DFT results

| Formula | Space group | Case | Functional | Result |
|---|---|---|---|---|
| tetragonal Cu1 In1 Pt2 | No. 123 | at the lattice parameters of Pt2CuAl | LDA (VWN) | average DOS within approximately ±0.2 eV of the Fermi level 0.198 states/eV per atom; average Fermi velocity 7.651 10⁵ m/s |
| rhombohedral K1 O2 Y1 | No. 166 | - | LDA | calculated Eg^dir 4.109 eV |